Relaxed structures from a DFT study of the Al vacancy at the perfect basal screw dislocation in AlN (P63mc)

They can include metastable forms and reference structures, such as a clean host or a free molecule. Learned potentials proposed many of the starting structures, and made any amorphous part.

The defect in the dipole's cell (Al287N288, charge +1, net moment 2 μB), relaxed in r2SCAN:
575
Lattice="16.2484 -14.9327 1.5532 16.1962 14.9327 -1.5536 0 0 12.4276" pbc="T T T"
N 22.725 7.188 -0.715
Al 10.131 7.766 -0.59
Al 20.936 7.768 -0.49
N 20.936 9.665 -0.467
Al 11.933 10.241 -0.453
N 20.948 4.72 -0.352
Al 11.946 5.284 -0.375
N 11.929 7.182 -0.432
N 17.337 7.172 -0.36
Al 15.54 7.765 -0.354
N 15.538 9.661 -0.365
Al 17.331 10.254 -0.363
N 15.561 4.684 -0.257
Al 17.352 5.276 -0.264
N 17.324 12.15 -0.301
Al 15.531 12.738 -0.28
N 11.929 2.194 -0.146
Al 15.562 2.787 -0.091
Al 21.012 2.846 -0.129
N 17.375 2.199 -0.044
N 15.573 -0.29 0.147
Al 17.364 0.299 0.147
N 25.638 2.065 0.108
Al 29.074 2.79 0.107
Al 11.956 0.294 0.17
N 3.772 2.202 0.17
N 17.355 -2.774 0.321
Al 15.56 -2.19 0.282
N 21.013 -0.251 0.26
N 11.962 -2.79 0.357
Al 20.977 -2.166 0.43
N 10.197 -0.302 0.352
Al 22.796 0.439 0.383
Al 10.174 -2.187 0.494
Al 7.443 2.792 0.515
Al 25.449 5.29 0.513
N 10.165 -5.259 0.595
N 7.441 4.688 0.582
Al 22.764 -4.661 0.657
N 22.765 -2.745 0.656
Al 23.649 7.758 0.821
N 26.38 -5.262 0.939
Al 6.535 -4.674 0.908
N 6.522 -2.775 0.943
N 23.671 4.841 0.889
N 9.214 7.174 0.945
Al 26.388 -2.207 1.036
Al 9.226 5.273 0.958
N 20.032 7.173 1.095
Al 12.839 7.766 1.127
N 12.839 9.661 1.108
Al 20.026 10.259 1.101
N 28.175 -2.795 1.182
Al 4.732 -2.197 1.157
N 26.387 -0.313 1.161
N 9.177 2.192 1.244
N 12.854 4.689 1.205
Al 20.049 5.28 1.214
N 14.634 7.176 1.198
Al 18.235 7.769 1.181
N 18.234 9.663 1.182
Al 14.633 10.25 1.187
Al 6.479 0.328 1.291
Al 28.166 0.29 1.347
N 18.268 4.677 1.306
Al 14.644 5.28 1.271
N 14.626 12.147 1.258
Al 18.226 12.742 1.258
N 4.718 -0.3 1.358
N 31.773 -0.297 1.408
Al 1.117 0.301 1.439
Al 12.843 2.794 1.39
N 14.632 2.195 1.462
Al 18.289 2.78 1.491
N 14.658 -12.741 1.629
N 20.166 2.199 1.552
N 28.137 2.194 1.632
Al 18.241 -12.134 1.677
N 12.875 -0.297 1.737
N 18.285 -0.284 1.726
Al 14.654 0.296 1.677
Al 26.356 2.838 1.714
N 18.255 -10.235 1.823
Al 14.669 -9.649 1.816
N 14.659 -2.784 1.846
Al 20.086 0.291 1.786
Al 4.681 2.809 1.767
N 12.877 -10.246 1.856
Al 20.047 -9.639 1.921
N 14.657 -7.754 1.896
Al 18.253 -7.161 1.928
N 18.259 -5.265 1.93
Al 14.659 -4.678 1.913
Al 12.866 -2.192 1.884
Al 18.26 -2.191 1.866
Al 9.22 0.278 1.898
N 6.434 2.179 1.931
N 20.048 -7.744 2.021
Al 12.866 -7.158 1.954
N 12.865 -5.268 1.982
Al 20.053 -4.679 2.011
N 20.053 -2.778 1.969
N 26.388 4.703 2.015
N 9.258 -7.737 2.116
N 9.237 -2.771 2.089
N 23.642 -0.143 2.147
Al 6.505 5.272 2.125
Al 23.669 -7.169 2.246
N 23.673 -5.262 2.228
Al 9.247 -4.669 2.166
Al 23.655 -2.135 2.223
N 7.457 -5.267 2.433
Al 22.735 5.309 2.443
N 22.722 7.198 2.414
Al 25.461 -4.669 2.474
Al 7.453 -2.184 2.485
Al 10.132 7.762 2.511
N 25.437 -2.75 2.555
N 10.159 4.686 2.559
Al 20.931 7.786 2.619
N 20.937 9.675 2.639
N 3.821 -2.78 2.711
N 7.499 -0.291 2.699
Al 25.442 0.308 2.707
Al 11.945 5.283 2.729
N 11.929 7.181 2.672
N 17.329 7.176 2.741
Al 15.533 7.768 2.749
N 15.536 9.663 2.739
Al 11.93 10.248 2.65
Al 17.329 10.256 2.741
Al 29.082 -2.197 2.759
Al 10.154 2.799 2.785
N 15.543 4.687 2.842
N 20.98 4.658 2.799
Al 17.33 5.283 2.832
N 17.323 12.151 2.804
Al 15.53 12.739 2.825
N 29.075 -0.297 2.892
N 2.023 -0.293 2.967
Al 3.806 0.312 2.959
Al 30.864 0.294 2.975
N 11.929 2.194 2.956
N 17.313 2.191 3.027
Al 15.524 2.79 2.996
N 17.34 -12.734 3.205
Al 15.554 -12.142 3.203
N 15.557 -0.297 3.248
Al 17.343 0.291 3.246
N 25.478 2.199 3.249
Al 20.865 2.782 3.209
Al 29.051 2.792 3.213
Al 11.956 0.292 3.273
N 3.772 2.203 3.277
N 15.561 -10.244 3.357
Al 11.982 -9.639 3.433
Al 17.354 -9.648 3.383
N 17.349 -2.787 3.417
Al 15.555 -2.195 3.387
N 20.924 -0.334 3.411
N 20.956 -10.225 3.475
N 17.349 -7.753 3.469
N 11.96 -7.746 3.513
Al 15.556 -7.164 3.454
N 15.556 -5.27 3.467
Al 11.963 -4.677 3.543
Al 17.35 -4.683 3.473
N 11.963 -2.789 3.462
Al 20.928 -2.228 3.547
N 10.197 -0.303 3.458
Al 20.957 -7.166 3.593
N 20.962 -5.263 3.585
Al 10.174 -2.188 3.6
Al 7.444 2.793 3.621
Al 25.508 5.343 3.615
Al 10.171 -7.141 3.652
N 10.166 -5.253 3.703
Al 22.704 0.164 3.745
N 7.441 4.689 3.689
N 22.751 -7.759 3.773
Al 22.754 -4.675 3.755
N 22.741 -2.76 3.757
Al 23.943 2.961 3.785
Al 23.648 7.778 3.939
N 26.382 -5.268 4.035
Al 6.538 -4.669 4.012
N 23.715 4.744 3.961
N 6.523 -2.772 4.05
Al 9.226 5.272 4.065
N 9.215 7.175 4.051
Al 26.38 -2.186 4.15
N 20.019 7.184 4.189
Al 12.837 7.766 4.232
N 12.838 9.661 4.21
Al 20.025 10.26 4.209
N 28.17 -2.786 4.286
Al 4.732 -2.196 4.264
N 26.378 -0.286 4.275
N 22.506 1.999 4.252
N 12.849 4.688 4.311
Al 20.005 5.305 4.311
N 14.633 7.179 4.304
Al 18.221 7.775 4.285
N 18.231 9.667 4.287
Al 14.633 10.25 4.292
Al 6.48 0.328 4.397
N 9.179 2.192 4.35
N 18.219 4.695 4.402
Al 14.638 5.282 4.378
N 14.63 12.146 4.363
Al 18.226 12.742 4.364
N 4.719 -0.3 4.464
N 31.772 -0.295 4.511
Al 1.117 0.301 4.544
Al 28.166 0.281 4.462
Al 12.836 2.793 4.498
N 14.623 2.196 4.571
N 19.837 2.16 4.638
Al 18.117 2.8 4.591
N 14.641 -12.738 4.733
Al 18.24 -12.134 4.783
N 12.868 -0.298 4.844
N 18.206 -0.324 4.841
Al 14.646 0.294 4.783
N 28.152 2.183 4.759
N 18.254 -10.235 4.931
Al 14.664 -9.652 4.925
Al 19.974 0.268 4.9
Al 4.683 2.809 4.873
Al 26.405 2.795 4.906
N 12.868 -10.246 4.967
Al 20.046 -9.641 5.028
N 14.655 -7.757 5.005
Al 18.247 -7.169 5.035
N 18.245 -5.275 5.038
Al 14.656 -4.682 5.02
N 14.656 -2.788 4.953
Al 12.864 -2.192 4.991
Al 18.23 -2.216 4.98
Al 9.221 0.278 5.004
N 6.436 2.18 5.038
N 20.045 -7.746 5.127
Al 12.864 -7.16 5.064
N 12.862 -5.27 5.091
Al 20.04 -4.703 5.126
N 20.023 -2.812 5.091
N 26.379 4.68 5.134
N 9.257 -7.721 5.227
N 9.238 -2.771 5.197
Al 6.505 5.27 5.232
N 23.673 -5.263 5.333
Al 9.25 -4.668 5.276
N 23.712 -0.395 5.266
Al 23.668 -7.173 5.351
Al 23.682 -2.269 5.355
N 7.456 -5.26 5.544
N 22.724 7.156 5.51
Al 25.479 -4.7 5.583
Al 7.454 -2.183 5.593
Al 22.71 5.263 5.572
Al 10.135 7.752 5.622
N 25.474 -2.804 5.668
N 10.159 4.686 5.667
Al 20.932 7.773 5.721
N 20.939 9.665 5.743
N 3.821 -2.78 5.818
N 7.499 -0.29 5.805
Al 11.946 5.281 5.839
N 11.933 7.177 5.78
N 15.535 9.664 5.846
Al 11.936 10.237 5.76
Al 17.328 10.256 5.849
Al 29.086 -2.202 5.866
Al 25.425 0.249 5.853
N 22.419 2.034 5.862
Al 10.153 2.799 5.894
N 20.917 4.681 5.853
Al 17.317 5.294 5.947
N 17.326 7.184 5.851
Al 15.53 7.77 5.858
N 17.326 12.15 5.91
Al 15.534 12.737 5.931
N 29.084 -0.304 5.999
N 15.532 4.69 5.952
N 2.024 -0.293 6.072
Al 3.807 0.312 6.065
Al 30.871 0.291 6.081
N 11.929 2.195 6.068
Al 15.494 2.792 6.124
Al 20.735 2.803 6.109
N 17.265 2.19 6.171
N 17.338 -12.734 6.31
Al 15.551 -12.143 6.307
Al 29.067 2.79 6.329
N 15.533 -0.303 6.364
Al 11.955 0.293 6.383
Al 17.31 0.288 6.364
N 3.774 2.203 6.382
N 25.341 2.182 6.394
N 15.559 -10.246 6.464
Al 17.352 -9.65 6.492
N 17.336 -2.795 6.539
Al 15.544 -2.199 6.499
N 20.895 -0.365 6.494
N 20.956 -10.224 6.582
Al 11.98 -9.645 6.551
N 11.954 -7.753 6.623
N 17.347 -7.755 6.58
Al 15.554 -7.166 6.562
N 15.551 -5.273 6.576
Al 17.345 -4.689 6.587
N 11.961 -2.79 6.571
N 10.195 -0.302 6.566
Al 20.954 -7.175 6.703
N 20.954 -5.277 6.698
Al 11.961 -4.679 6.653
Al 20.924 -2.254 6.655
Al 10.174 -2.186 6.708
Al 22.665 0.176 6.664
Al 7.444 2.793 6.729
Al 25.445 5.278 6.74
Al 10.166 -7.147 6.777
N 10.164 -5.259 6.816
N 7.441 4.689 6.797
N 22.752 -7.76 6.88
Al 22.75 -4.707 6.875
N 22.728 -2.811 6.878
Al 23.641 7.768 7.041
Al 6.535 -4.663 7.121
Al 23.637 2.775 7.124
N 23.65 4.655 7.09
N 26.389 -5.284 7.151
N 6.522 -2.769 7.158
Al 9.227 5.269 7.175
N 9.218 7.169 7.162
Al 26.397 -2.21 7.258
N 20.022 7.185 7.295
Al 12.839 7.762 7.341
N 12.843 9.655 7.32
Al 20.027 10.256 7.316
N 28.184 -2.799 7.396
Al 4.731 -2.194 7.372
N 26.408 -0.311 7.38
N 12.849 4.688 7.423
Al 20.011 5.302 7.414
N 14.635 7.178 7.415
Al 18.226 7.776 7.394
N 18.231 9.667 7.395
Al 14.636 10.248 7.401
Al 6.48 0.329 7.504
N 9.179 2.194 7.46
N 18.227 4.69 7.504
Al 14.638 5.283 7.492
N 14.637 12.143 7.471
Al 18.227 12.74 7.473
N 4.718 -0.299 7.572
N 31.781 -0.298 7.615
Al 28.179 0.28 7.566
Al 12.832 2.794 7.615
Al 1.122 0.3 7.65
N 14.616 2.196 7.699
N 19.937 2.178 7.698
Al 18.169 2.792 7.694
N 14.651 -12.741 7.843
Al 18.243 -12.135 7.888
N 18.22 -0.309 7.943
Al 14.64 0.294 7.901
N 28.135 2.186 7.852
N 18.255 -10.236 8.038
Al 14.666 -9.651 8.034
N 12.864 -0.299 7.957
Al 19.995 0.282 7.986
Al 4.682 2.808 7.981
Al 26.361 2.797 7.988
N 12.872 -10.249 8.077
Al 20.046 -9.642 8.138
N 14.654 -7.756 8.114
Al 18.249 -7.167 8.145
N 18.248 -5.272 8.149
Al 14.655 -4.682 8.13
N 14.652 -2.787 8.068
Al 12.861 -2.193 8.102
Al 18.235 -2.207 8.087
Al 9.221 0.28 8.113
N 6.435 2.179 8.145
N 20.045 -7.748 8.24
Al 12.863 -7.162 8.173
N 12.862 -5.272 8.199
Al 20.043 -4.697 8.241
N 20.027 -2.802 8.211
N 26.371 4.679 8.241
N 9.237 -7.76 8.333
N 9.236 -2.771 8.305
N 23.715 -0.341 8.266
Al 6.505 5.27 8.342
N 23.677 -5.277 8.446
Al 9.247 -4.667 8.384
Al 23.678 -2.235 8.434
Al 23.671 -7.18 8.464
N 7.453 -5.267 8.644
N 22.729 7.165 8.614
Al 25.475 -4.702 8.688
Al 7.453 -2.181 8.701
Al 22.726 5.269 8.685
Al 10.135 7.757 8.732
N 25.466 -2.802 8.767
N 10.16 4.686 8.777
Al 20.936 7.77 8.83
N 3.822 -2.783 8.925
N 7.499 -0.289 8.913
Al 25.454 0.258 8.936
N 22.657 2.157 8.873
Al 11.947 5.282 8.95
N 11.933 7.178 8.89
N 20.94 9.664 8.85
Al 11.94 10.234 8.867
Al 29.095 -2.206 8.972
Al 10.153 2.8 9.005
N 20.936 4.699 8.954
N 17.331 7.179 8.959
Al 15.535 7.767 8.967
N 15.536 9.661 8.955
Al 17.33 10.255 8.958
N 17.325 12.15 9.02
Al 15.533 12.737 9.041
N 29.102 -0.308 9.097
N 15.545 4.687 9.061
Al 17.332 5.286 9.055
N 2.024 -0.295 9.181
Al 3.807 0.312 9.174
Al 30.883 0.291 9.184
N 11.928 2.196 9.183
Al 15.528 2.79 9.234
Al 20.908 2.803 9.153
N 17.317 2.194 9.281
N 17.347 -12.735 9.416
Al 15.564 -12.141 9.41
Al 29.084 2.793 9.411
N 15.552 -0.296 9.472
Al 11.955 0.294 9.494
Al 17.335 0.295 9.474
N 3.774 2.201 9.491
N 25.415 2.178 9.522
N 15.564 -10.244 9.57
Al 17.356 -9.646 9.599
Al 15.551 -2.194 9.607
N 20.946 -0.304 9.573
N 20.956 -10.226 9.691
Al 11.968 -9.646 9.654
N 11.951 -7.753 9.727
N 17.35 -7.751 9.689
Al 15.557 -7.163 9.67
N 15.557 -5.269 9.684
Al 17.35 -4.679 9.696
N 11.96 -2.792 9.68
N 17.345 -2.782 9.65
N 10.196 -0.302 9.675
Al 22.708 0.312 9.66
Al 20.958 -7.168 9.813
N 20.963 -5.267 9.807
Al 11.958 -4.682 9.759
Al 10.173 -2.186 9.816
Al 20.952 -2.207 9.752
Al 7.443 2.792 9.837
Al 25.456 5.293 9.85
Al 10.158 -7.158 9.876
N 10.161 -5.265 9.917
N 7.441 4.688 9.905
N 22.752 -7.762 9.991
Al 22.757 -4.686 9.978
N 22.745 -2.782 9.973
Al 23.645 7.771 10.145
Al 6.535 -4.667 10.227
N 23.677 4.7 10.207
N 26.388 -5.276 10.26
N 6.522 -2.771 10.263
Al 26.405 -2.223 10.349
Al 23.711 2.821 10.271
Al 9.226 5.273 10.282
N 9.215 7.175 10.27
N 20.025 7.183 10.403
N 12.842 9.656 10.431
Al 20.027 10.254 10.423
N 28.191 -2.805 10.5
Al 4.731 -2.197 10.478
N 26.437 -0.336 10.453
N 12.857 4.689 10.531
Al 20.03 5.294 10.517
N 14.638 7.175 10.523
Al 12.841 7.762 10.45
Al 18.231 7.771 10.501
N 18.232 9.664 10.503
Al 14.636 10.248 10.51
Al 6.479 0.327 10.613
N 9.176 2.192 10.567
N 18.248 4.689 10.613
Al 14.649 5.279 10.601
N 14.631 12.144 10.58
Al 18.227 12.74 10.581
N 4.718 -0.301 10.679
N 31.776 -0.297 10.728
Al 28.201 0.275 10.66
Al 12.847 2.794 10.722
Al 1.12 0.3 10.76
N 14.639 2.198 10.805
N 20.058 2.209 10.799
Al 18.253 2.793 10.795
N 14.665 -12.741 10.939
N 28.206 2.176 10.941
Al 18.243 -12.135 10.997
N 18.27 -0.289 11.046
Al 14.653 0.298 11.007
Al 26.461 2.799 11.016
N 18.257 -10.236 11.145
Al 14.667 -9.649 11.137
N 12.874 -0.297 11.063
Al 20.058 0.314 11.092
Al 4.681 2.809 11.089
N 12.874 -10.246 11.175
Al 20.047 -9.639 11.244
N 14.655 -7.754 11.218
Al 14.657 -4.678 11.236
N 14.657 -2.783 11.174
Al 12.864 -2.192 11.207
Al 18.258 -2.19 11.191
Al 9.22 0.279 11.221
N 20.048 -7.745 11.346
Al 12.863 -7.161 11.275
Al 18.254 -7.158 11.251
N 12.864 -5.27 11.304
N 18.261 -5.26 11.255
Al 20.056 -4.672 11.345
N 20.055 -2.768 11.313
N 6.434 2.178 11.253
N 26.389 4.673 11.34
N 9.246 -7.749 11.441
N 9.237 -2.772 11.411
N 23.724 -0.281 11.36
Al 6.505 5.272 11.447
Al 9.248 -4.669 11.488
Al 23.674 -2.184 11.528
Al 23.67 -7.169 11.571
N 23.676 -5.262 11.553
N 7.456 -5.262 11.75
Al 25.471 -4.683 11.793
Al 7.453 -2.185 11.808
Al 22.74 5.278 11.79
N 25.462 -2.776 11.869
N 10.16 4.686 11.881
N 3.821 -2.784 12.032
N 7.499 -0.292 12.02
Al 25.481 0.228 11.978
N 22.78 2.23 11.964
Al 29.087 -2.205 12.082
Al 10.154 2.799 12.108
N 29.085 -0.306 12.217
N 2.023 -0.295 12.289
Al 3.806 0.312 12.281
Al 30.872 0.292 12.297
N 17.343 -12.735 12.524
Al 15.558 -12.143 12.521
N 15.564 -10.244 12.675
Al 17.355 -9.646 12.704
N 20.957 -10.226 12.797
Al 11.979 -9.641 12.759
N 11.957 -7.75 12.833
N 17.351 -7.75 12.792
Al 15.558 -7.161 12.774
N 15.561 -5.266 12.788
Al 17.354 -4.673 12.798
Al 20.961 -7.161 12.916
N 20.973 -5.258 12.908
Al 11.961 -4.679 12.864
Al 10.165 -7.15 12.979
N 22.753 -7.76 13.096
